DFT results

Q: What does HSE give for PtBa (space group R-3m, #166)?
A: The elastic constant C44 is 1.78 GPa and the Poisson's ratio (Hill average) is 0.378.

Q: What does PET-OMAD-S (machine-learned potential) give for CdGaSbSe (space group R3m)?
A: The elastic constant C44 is 17.56 GPa, the Poisson's ratio (Hill average) is 0.311, the longitudinal speed of sound in a polycrystal is 3.690 km/s, the transverse speed of sound in a polycrystal is 1.934 km/s and the elastic Debye temperature is 211.3 K.

Q: What does MACE-MPA-0 (machine-learned potential) give for Os2YGeAs (space group I4mm, #107)?
A: The elastic constant C44 is 37.68 GPa, the Poisson's ratio (Hill average) is 0.330, the longitudinal speed of sound in a polycrystal is 4.351 km/s, the transverse speed of sound in a polycrystal is 2.193 km/s and the elastic Debye temperature is 279.7 K.

Q: What does HSE12s give for AlCuMg (space group I4mm, #107)?
A: The elastic constant C44 is 36.16 GPa, the Poisson's ratio (Hill average) is 0.329, the longitudinal speed of sound in a polycrystal is 5.213 km/s, the transverse speed of sound in a polycrystal is 2.631 km/s and the elastic Debye temperature is 347.9 K.

Q: What does PET-OMat-S (machine-learned potential) give for AlZnPdRh (space group P4mm, #99)?
A: The elastic constant C44 is 86.53 GPa, the Poisson's ratio (Hill average) is 0.328, the longitudinal speed of sound in a polycrystal is 5.191 km/s, the transverse speed of sound in a polycrystal is 2.628 km/s and the elastic Debye temperature is 363.8 K.

Task: estimate the PET-OMAD-S (machine-learned potential) result for CsN3 (space group R-3m, #166).
Answer: elastic constant C44 0.57 GPa, Poisson's ratio (Hill average) 0.410, longitudinal speed of sound in a polycrystal 2.596 km/s, transverse speed of sound in a polycrystal 1.014 km/s and elastic Debye temperature 114.1 K

Task: estimate the PET-OMat-S (machine-learned potential) result for Cd6S3Se2Te (space group P31m, #157).
Answer: elastic constant C44 13.08 GPa, Poisson's ratio (Hill average) 0.351, longitudinal speed of sound in a polycrystal 3.628 km/s, transverse speed of sound in a polycrystal 1.738 km/s and elastic Debye temperature 189.5 K

Task: estimate the PET-MAD-S 1.6 (machine-learned potential) result for Li2ZnGeTe4 (space group I-42m).
Answer: elastic constant C44 16.56 GPa, Poisson's ratio (Hill average) 0.281, longitudinal speed of sound in a polycrystal 3.290 km/s, transverse speed of sound in a polycrystal 1.816 km/s and elastic Debye temperature 195.3 K

Task: estimate the PET-OMAD-S (machine-learned potential) result for Cd4MgAgLa (space group P4/mmm, #123).
Answer: elastic constant C44 25.61 GPa, Poisson's ratio (Hill average) 0.323, longitudinal speed of sound in a polycrystal 3.376 km/s, transverse speed of sound in a polycrystal 1.727 km/s and elastic Debye temperature 198.8 K

Task: estimate the PET-OMAD-S (machine-learned potential) result for La2AsSe (space group P4/mmm, #123).
Answer: elastic constant C44 5.99 GPa, Poisson's ratio (Hill average) 0.377, longitudinal speed of sound in a polycrystal 3.958 km/s, transverse speed of sound in a polycrystal 1.762 km/s and elastic Debye temperature 194.4 K

Q: What does PET-OMAD-S (machine-learned potential) give for Ge5SnS4Se2 (space group P-3m1, #164)?
A: The elastic constant C44 is 54.92 GPa, the Poisson's ratio (Hill average) is 0.294, the longitudinal speed of sound in a polycrystal is 4.544 km/s, the transverse speed of sound in a polycrystal is 2.456 km/s and the elastic Debye temperature is 297.9 K.

Task: estimate the MACE-MPA-0 (machine-learned potential) result for BaRh (space group P63/mmc).
Answer: elastic constant C44 9.55 GPa, Poisson's ratio (Hill average) 0.343, longitudinal speed of sound in a polycrystal 3.094 km/s, transverse speed of sound in a polycrystal 1.513 km/s and elastic Debye temperature 160.2 K

Task: estimate the PET-OMAD-S (machine-learned potential) result for Ag2IrMg6 (space group P-3m1, #164).
Answer: elastic constant C44 14.27 GPa, Poisson's ratio (Hill average) 0.360, longitudinal speed of sound in a polycrystal 3.840 km/s, transverse speed of sound in a polycrystal 1.795 km/s and elastic Debye temperature 229.0 K

Task: estimate the PET-OMat-S (machine-learned potential) result for NiZn8 (space group I4/mmm).
Answer: elastic constant C44 22.69 GPa, Poisson's ratio (Hill average) 0.401, longitudinal speed of sound in a polycrystal 3.772 km/s, transverse speed of sound in a polycrystal 1.534 km/s and elastic Debye temperature 214.1 K

Q: What does EAM (force field) give for Al3Ti4 (space group P6/mmm, #191) (remark: doubtful: it relaxed to a cell whose proportions differ from the given one's by over 8%)?
A: The elastic constant C44 is 31.02 GPa, the Poisson's ratio (Hill average) is 0.340, the longitudinal speed of sound in a polycrystal is 6.849 km/s, the transverse speed of sound in a polycrystal is 3.372 km/s and the elastic Debye temperature is 440.4 K.

Q: What does r²SCAN give for TaAu3Se4 (space group P-43m, #215)?
A: The elastic constant C44 is 13.25 GPa, the Poisson's ratio (Hill average) is 0.286, the longitudinal speed of sound in a polycrystal is 2.610 km/s, the transverse speed of sound in a polycrystal is 1.429 km/s and the elastic Debye temperature is 156.0 K.

Task: estimate the AM05 result for Li2KSb (space group Fm-3m, #225).
Answer: elastic constant C44 11.27 GPa, Poisson's ratio (Hill average) 0.248, longitudinal speed of sound in a polycrystal 3.788 km/s, transverse speed of sound in a polycrystal 2.192 km/s and elastic Debye temperature 254.8 K

Q: What does GGA-PBEsol give for ordered InP0.4As0.6 (space group R3m, #160)?
A: The elastic constant C44 is 24.95 GPa, the Poisson's ratio (Hill average) is 0.294, the Vickers hardness (empirical estimate) is 4.291 GPa, the longitudinal speed of sound in a polycrystal is 4.294 km/s, the transverse speed of sound in a polycrystal is 2.319 km/s and the elastic Debye temperature is 256.7 K.

Q: What does SevenNet-0 (machine-learned potential) give for InLa2CaS (space group P4/mmm, #123)?
A: The elastic constant C44 is 10.54 GPa, the Poisson's ratio (Hill average) is 0.348, the longitudinal speed of sound in a polycrystal is 4.093 km/s, the transverse speed of sound in a polycrystal is 1.976 km/s and the elastic Debye temperature is 208.0 K.

Q: What does GGA-PBEsol give for ordered InP0.6Sb0.4 (space group R3m, #160)?
A: The elastic constant C44 is 21.92 GPa, the Poisson's ratio (Hill average) is 0.305, the Vickers hardness (empirical estimate) is 3.651 GPa, the longitudinal speed of sound in a polycrystal is 4.057 km/s, the transverse speed of sound in a polycrystal is 2.150 km/s and the elastic Debye temperature is 233.1 K.

Q: What does PET-OMat-S (machine-learned potential) give for Ni3La2Ge (space group R-3m, #166)?
A: The elastic constant C44 is 10.96 GPa, the Poisson's ratio (Hill average) is 0.400, the longitudinal speed of sound in a polycrystal is 3.702 km/s, the transverse speed of sound in a polycrystal is 1.509 km/s and the elastic Debye temperature is 195.5 K.

Task: estimate the PET-MAD-S 1.6 (machine-learned potential) result for CuAgPtHf (space group I-4m2, #119).
Answer: elastic constant C44 78.37 GPa, Poisson's ratio (Hill average) 0.357, longitudinal speed of sound in a polycrystal 4.020 km/s, transverse speed of sound in a polycrystal 1.895 km/s and elastic Debye temperature 252.7 K

Task: estimate the PET-OMat-S (machine-learned potential) result for AuInSe2 (space group R-3m).
Answer: elastic constant C44 4.70 GPa, Poisson's ratio (Hill average) 0.399, longitudinal speed of sound in a polycrystal 2.913 km/s, transverse speed of sound in a polycrystal 1.195 km/s and elastic Debye temperature 130.9 K

Task: estimate the PET-OMAD-S (machine-learned potential) result for CsLiNiF6 (space group P312).
Answer: elastic constant C44 11.98 GPa, Poisson's ratio (Hill average) 0.307, longitudinal speed of sound in a polycrystal 3.439 km/s, transverse speed of sound in a polycrystal 1.815 km/s and elastic Debye temperature 239.0 K

Q: What does PET-OMat-S (machine-learned potential) give for ZrNbC2 (space group R3m)?
A: The elastic constant C44 is 60.32 GPa, the Poisson's ratio (Hill average) is 0.303, the longitudinal speed of sound in a polycrystal is 7.346 km/s, the transverse speed of sound in a polycrystal is 3.907 km/s and the elastic Debye temperature is 559.7 K.

Q: What does PET-MAD-S 1.6 (machine-learned potential) give for ordered SnS0.4Se0.4Te0.2 (space group R3m, #160)?
A: The elastic constant C44 is 23.19 GPa, the Poisson's ratio (Hill average) is 0.265, the longitudinal speed of sound in a polycrystal is 3.003 km/s, the transverse speed of sound in a polycrystal is 1.698 km/s and the elastic Debye temperature is 185.5 K.

Q: What does MACE-MPA-0 (machine-learned potential) give for ZnPdYSi2 (space group I-4m2, #119)?
A: The elastic constant C44 is 58.42 GPa, the Poisson's ratio (Hill average) is 0.285, the longitudinal speed of sound in a polycrystal is 5.381 km/s, the transverse speed of sound in a polycrystal is 2.949 km/s and the elastic Debye temperature is 380.2 K.

Q: What does PET-MAD-S 1.6 (machine-learned potential) give for ordered CsLaS0.5Se1.5 (space group P3m1, #156)?
A: The elastic constant C44 is 19.40 GPa, the Poisson's ratio (Hill average) is 0.244, the longitudinal speed of sound in a polycrystal is 3.568 km/s, the transverse speed of sound in a polycrystal is 2.075 km/s and the elastic Debye temperature is 209.4 K.

Task: estimate the PET-OMat-S (machine-learned potential) result for Nb2RuN (space group P-6m2).
Answer: elastic constant C44 36.39 GPa, Poisson's ratio (Hill average) 0.382, longitudinal speed of sound in a polycrystal 6.012 km/s, transverse speed of sound in a polycrystal 2.631 km/s and elastic Debye temperature 368.7 K

Q: What does MACE-MPA-0 (machine-learned potential) give for RuPdSrGe2 (space group I-4m2, #119)?
A: The elastic constant C44 is 43.78 GPa, the Poisson's ratio (Hill average) is 0.278, the longitudinal speed of sound in a polycrystal is 4.093 km/s, the transverse speed of sound in a polycrystal is 2.268 km/s and the elastic Debye temperature is 277.6 K.

Q: What does PET-MAD-S 1.6 (machine-learned potential) give for Sr4AsBiO (space group I4mm, #107)?
A: The elastic constant C44 is 26.59 GPa, the Poisson's ratio (Hill average) is 0.203, the longitudinal speed of sound in a polycrystal is 3.889 km/s, the transverse speed of sound in a polycrystal is 2.375 km/s and the elastic Debye temperature is 251.6 K.

Task: estimate the PET-OMAD-S (machine-learned potential) result for Cd2Cu2MgSr (space group P-3m1, #164).
Answer: elastic constant C44 18.86 GPa, Poisson's ratio (Hill average) 0.321, longitudinal speed of sound in a polycrystal 3.360 km/s, transverse speed of sound in a polycrystal 1.724 km/s and elastic Debye temperature 207.0 K